First-principles data

At the optB86b-vdW on r2SCAN geometries level, dissolved Y in TaSi2 (space group P6222) (rich limits set by the pure elements or spontaneous vacancies, ignoring other compounds) (remark: the same calculation in r2SCAN missed its lab check; this route is in doubt) shows a Q (V_Ta mechanism, equilibrium, Ta-rich, from the most stable site) of 8.45 eV and an activation energy for Ta-vacancy-mediated diffusion at equilibrium under Si-rich conditions, referenced to the most stable site of 7.09 eV.